Computed values

| compound | space group | theory | volume [Å^3/atom] |
|---|---|---|---|
| VCu3 | Fm-3m | HSEsol | 11.7 |
| Zn6S2Te3Se | P1 | DFT (PBEsol) | 23.8 |